According to r2SCAN, a Ga atom (bonded to 5 O; 3.58 Å from the defect) at an O vacancy holding one H (charge +1; as H on metal; the missing O was bonded to 4 Ga; nearest metals Ga at 1.9 Å, Ga at 2.2 Å, Ga at 2.3 Å, Ga at 2.5 Å and Ga at 3.3 Å) in In-Ga-O in the amorphous phase (In:Ga at. ratio 1:5) (remark: such values missed their lab check; a learned potential made the glass) has a ⁷¹Ga C_Q of -24.5 MHz and an asymmetry ηQ of the quadrupole coupling tensor of 0.39.